First-principles data

formula  case  theory  density of states within about 0.2 eV of the Fermi level [states/eV per atom]
Y2CuTe  (010) film, about 11 Å thick (on the ordered crystal's own axes), with Se for the outermost Te  PBEsol+SOC  0.727